Computed values

The band of the symmetric Ge-H stretch of GeH3 bonded to Ge (one mode per cell) at the reacting site after the step GeH4(g) → GeH3* + H* (at the two atoms of one dimer (bare Si and bare Ge)) on otherwise H-covered Si(001)-2×1 (2.4 nm² cell) was studied in r2SCAN+rVV10 (remark: not checked against measurements; this method's intensities are noisy on Si and Ge, and weak ones by twofold or more; the product may have lower forms), where its infrared intensity (per cell, field normal to the surface) equals 30 km/mol.